Computed values

Compound & System & Functional & Remark & Result \\
\hline
interstitial-type H defect near the boundary of non-crystalline SiO2 on non-crystalline InGaZnO4 & 4.1 Å from interface 2 in a-SiO2, bonded to 1 O for q = +1 and to 1 Si for q = -1 & HISS & one site in one model; one charge is only metastable; not converged with the cell's size; the same calculation in HSE06 missed its lab check & (+1/-1) charge transition level above the a-InGaZnO4 VBM 4.09 eV \\
V_O near the a-Al2O3/a-InGaZnO4 interface & 0.2 Å from interface 1 on the amorphous InGaZnO4 side & HSE06 hybrid DFT & one site in one model; one charge is only metastable; the glass itself may hold the carrier; a lower structure may be missing; this method missed its lab check & (+2/+1) charge transition level above the a-InGaZnO4 VBM 3.30 eV; (+2/0) charge transition level above the a-InGaZnO4 VBM 2.71 eV \\